orthorhombic Cr5Te in Cmmm, at 8 GPa | MACE-MPA-0 (machine-learned potential) | minimum optical phonon frequency ω_min at the Γ point (imaginary modes negative) 63.56 cm⁻¹